| Crystal | Symmetry | System | Functional | ⁶⁹Ga quadrupole coupling constant [MHz] | Voronoi spin population of the atom [electrons] |
|---|---|---|---|---|---|
| wurtzite GaN | P6$_{3}$mc, No. 186 | fluorine at an interstitial site neighboring a magnesium dopant on a gallium site, charge -1, spin 1/2, about Cs symmetry, nucleus: Ga with 4 N at 1.89 to 1.96 Å, 1.89 Å from the atom with the most spin | PBEsol on HSE06 geometries | 18.6 | 0.002 |